GGA-PBEsol run on AlAs₃Ga₂ (Imm2, No. 44), +0.8% biaxial strain in the (001) plane (remark: without LO-TO splitting) finished: top zone-centre optical mode = 351 cm⁻¹
MACE-MPA-0 (machine-learned potential) run on S₅Ta₂ (Cmmm, No. 65) finished: lowest zone-centre optic mode frequency (negative when imaginary) = -116.8 cm⁻¹
rigid-ion Morse (force field) run on ordered Zr₀.₇₅Ti₀.₂₅O₂ (C222, No. 21), -2.25% biaxial strain in the (100) plane finished: cell volume per atom = 13.2 Å^3/atom
PET-OMAD-S (machine-learned potential) run on ordered Mg₀.₅Zn₀.₅O (P-6m2, No. 187), +1.6% uniaxial strain along [0001] finished: strain energy E_s = 1.389 meV atom⁻¹, uniaxial normal stress (compression negative) = 2.416 GPa